BiVF6 in R-3, no. 148, on the lattice of BiCrF6 by hybrid DFT (HSE06) → net spin moment 0.2 μ_B/atom
Mg2AgAlTe4 in I-42m, no. 121, -1% biaxial strain in the (100) plane by evGW@r2SCAN → calculated lowest direct bandgap 3.310 eV
PdTeO3 in P21/m, no. 11 by rev-vdW-DF2 → conduction-band effective mass 0.71 m0
Ca2PbCl6 in P-31m, no. 162, -0.75% biaxial strain in the (0001) plane by vdW-DF-cx → strain energy 0.468 meV/atom, average in-plane stress (tensile positive) -0.351 GPa